Calculated properties

We ran harmonic transition-state theory on rev-vdW-DF2 on the reaction Si3H8* → SiH3SiH2* + SiH3* on Ru/Si-terminated CsCl-type RuSi(110) precovered with 7.2 Cl per nm² (0.97 nm² cell) (remark: this method missed its lab check on clean surfaces' barriers; the surface itself rearranges; the layer rearranges into a higher form than its reference, and a lower one may exist; any barrier to entering the layer is left out; only an estimate, as no saddle converged) and found that its log10 of the reactive sticking coefficient at 300 °C, neglecting site blocking by the layer is 0.0.

We ran PBEsol + harmonic transition-state theory on rescaled r2SCAN geometries and vibrations on migration of the F interstitial in V2N in P-31m (in the fastest direction, within the (001) plane, under 1 bar of F2, as if the solution stayed dilute and no compound formed) (remark: not checked against measurements; reaching this path from the most stable site may cost more) and found that its log₁₀[Φ/(atoms m⁻¹ s⁻¹)] at 100 °C is 12.3, its log₁₀[Φ/(atoms m⁻¹ s⁻¹)] at 400 °C is 14.5 and its log₁₀[Φ/(atoms m⁻¹ s⁻¹)] at 800 °C is 15.7.

When the complex formed by a H interstitial and a Ti dopant on a Si site in beta-Si3N4 (net spin 0 μB at charge +1 and 1 μB at charge 0, in a metastable form at charge 0) is calculated with HSE06 + one-dimensional multiphonon theory (remark: from an extrapolated curve; other routes probably dominate; depends on where the coupling is taken; such values missed their lab check badly, and real capture can be far faster), the electron capture cross section by direct multiphonon emission at room temperature for the defect in charge state +1 is 4e-24 cm², the electron capture cross section by direct multiphonon emission at 150 K for the defect in charge state +1 is 3.9e-24 cm², the electron capture cross section by direct multiphonon emission at 450 K for the defect in charge state +1 is 9.5e-24 cm², the direct multiphonon electron capture coefficient at room temperature for the defect in charge state +1 is 5.5e-17 cm³/s and the apparent activation energy for thermally activated electron capture, from σn(T) near 300 K, capture at charge +1 is 0.03 eV.

When the reaction Al(OiPr)* + F* + iPrOH(g) → Al(OiPr)2* + HF(g) at a top Al atom (originally bonded to 3 O and 3 F) on fluorinated α-Al2O3 (0001) surface with an F coverage of 15.3 nm⁻² (1.37 nm² cell) is calculated with r2SCAN+rVV10 (remark: not checked against measurements; a state may be metastable), the ligand-uptake reaction energy is 0.97 eV.

We ran PBEsol ΔSCF on r2SCAN+rVV10 geometries on an F atom (in C5H3F6O2; bonded to C; one of 6 alike) of reacted hexafluoroacetylacetone (enol) (turned into C5H3F6O2 (with H from the slab, on Si)) on Si0.5Ge0.5(100)-(2×1), with one H on each dimer atom (coverage 0.82 per nm²) (remark: not checked against measurements; one random arrangement of the alloy; other products may be lower) and found that its F 1s chemical shift relative to F bonded to C in gas-phase Hhfac, mean over 6 alike atoms is -1.71 eV.

When cleavage through a sheet of Y on Ir sites in the (111) plane of Ir in Fm-3m (3.91 Y per nm² or 1 per 4 primitive cells of the plane, neutral cell, cut between atomic planes 2.22 Å apart) is calculated with r2SCAN+rVV10 on r2SCAN geometries (remark: not checked against measurements), the relaxed cleavage energy (sum over both faces) is 4.69 J m-2.

When the H-loss step CH3NCH2* → CH3NCH* + H* on the ScSi(010) slab (Sc/Si-terminated, bulk cell edges c < a < b) is calculated with harmonic transition-state theory on optB88-vdW//rev-vdW-DF2 (remark: the same calculation in rev-vdW-DF2 missed its lab check on barriers), the 200 °C forward rate constant, log10(k/s⁻¹) is 6.8, the 300 °C forward rate constant, log10(k/s⁻¹) is 7.9, the 400 °C forward rate constant, log10(k/s⁻¹) is 8.8, the log₁₀(k_−1/s⁻¹), reverse step, per site with θ = 1 for each reacting adsorbate, T = 300 °C is 7.3 and the log10 of the reactive uptake coefficient per gas-surface collision at T = 300 °C is 0.0.

We ran r2SCAN+rVV10 on a bilayer of WSiGeN4 (N-Si-N-W-N-Ge-N from the bottom) with its upper layer shifted 7/12 of the cell's long diagonal from AbBcBbA AcCbCcA stacking (sites lettered from the bottom, anions in capitals, AbBcBbA BaAcAaB is at 1/3) (remark: not checked against measurements) and found that its energy relative to AbBcBbA BaAcAaB stacking is 45.64 meV per unit cell, its vdW gap d_vdW (atomic plane to atomic plane) is 3.049 angstrom and its electrostatic potential of the top vacuum region relative to the bottom one is -989.3 mV.

We ran r2SCAN meta-GGA on gallium impurity at the (10-12)[1-210] symmetric tilt boundary in hexagonal close-packed ruthenium (substituting for Ru 2.9 Å from the boundary plane, one solute atom per 0.69 nm²) (remark: this method missed its lab check) and found that its segregation energy relative to a substitutional site in bulk Ru (negative = favorable segregation) is -0.25 eV.

We ran DFT (PBEsol) on a N interstitial in beta-Ga2O3 (neutral, 1 unpaired electron) and found that its on-site force constant of N along the softest direction is 4.4 eV/Å², its on-site IFC of N (intermediate axis) is 28.8 eV/Å² and its on-site IFC of N (stiffest axis) is 45.7 eV/Å².

We ran DFT (PBEsol) on the band of the C-C stretch of CH3 bonded to C (mixed with the rock of CH3 bonded to C; one mode per cell) at the reacting site before the step O-H* + O-Ru(EtCp)* → (O)2Ru* + EtCpH (earlier: Ru(EtCp)(dmpd) binds at O-H and loses dmpd as Hdmpd; dmpd = 2,4-dimethylpentadienyl) on amorphous SiO2 with 4.1 OH per nm² (1.5 nm² cell) (remark: such values missed their lab check in r2SCAN+rVV10; one small patch, and a learned potential made the glass) and found that its band position (harmonic approximation) is 962 cm^-1.

We ran r2SCAN on HSE06 geometries on the complex formed by a N substitutional and an In substitutional in diamond-cubic Ge in Fd-3m (at the measured lattice, charge -1, spin 1/2, about C3v symmetry, nucleus: Ge with 4 Ge at 2.45 to 2.46 Å, 8.27 Å from the atom with the most spin, mean of 6 alike) (remark: the cell is far too small for this state; sensitive to the k-mesh; the isotropic part lacks core polarization) and found that its a_iso(⁷³Ge) is -14.2 MHz and its anisotropic ⁷³Ge hyperfine coupling constant b (A∥ = a + 2b) is -0.32 MHz.

We ran r2SCAN on r2SCAN+rVV10 geometries on 2H-MoSe2 (P63/mmc) with Os on 4.17% of the Mo sites (6.7×10²⁰ cm⁻³) (bulk layered crystal, periodic array of neutral dopants, at the undoped r2SCAN+rVV10 lattice, site symmetry mm2, no spin-orbit coupling) (remark: not checked against measurements; another form is close in energy, and other methods may prefer it) and found that its valence-band shift ΔEv relative to the undoped crystal, aligned at the host cores is -0.062 eV, its VBM spectral weight is 90 %, its VBM weight on Os is 4.9 %, its shift of the conduction band minimum on doping, referenced to the host atomic cores is -0.056 eV, its spectral weight retained by the conduction band edge is 79 % and its osmium character of the conduction band edge is 8.1 %.

When an O atom (bonded to 3 Al at 1.73 to 1.94 Å; 3.7 Å from the defect's centre; 3.7 Å into the amorphous Al2O3 from the interface) at interstitial H (charge -1; 4.7 Å into the amorphous Al2O3 from the interface) in a stack of amorphous HfO2 on amorphous Al2O3 is calculated with PBEsol ΔSCF on HSE06 geometries (remark: atoms' shifts narrowly missed their lab check; one small model of the interface; not converged with the cell's size), the O 1s chemical shift from the average binding energy in the bulk-like region of the amorphous Al2O3 in the absence of the defect is -0.30 eV and the O 1s ΔBE (initial-state part, ref. mean BE inside a-Al2O3 without the defect) is -0.55 eV.

We ran rev-vdW-DF2 on the reaction 4 Zn(C2H5)2(g) + WOF4(g) → W(s) + 4 Zn(C2H5)F(g) + 7/2 C2H4(g) + CO(g) + 3 H2(g) (remark: this method missed its lab check, putting depositions too far uphill) and found that its E_elec(products) − E_elec(reactants) is 5.15 eV, its free energy change of the reaction at 200 °C, 1 bar of each gas is 0.13 eV, its free energy change of the reaction at 300 °C, 1 bar of each gas is -0.75 eV and its free energy change of the reaction at 400 °C, 1 bar of each gas is -1.62 eV.

We ran r2SCAN molecular dynamics on one impact of a neutral 25 eV Ar atom on Si(111), with one H on each top Si atom, after 7.8 exchanges per nm² of H for F (incident along the normal, on a line that passes 1.72 Å from F 1.6 Å above the top and 1.72 Å from Si at the top, slab at 0 K) (remark: the slab is thin for this impact; one trajectory, not a mean) and found that its maximum depth d_max of Ar below the topmost host atom (negative above it) is -0.41 angstrom.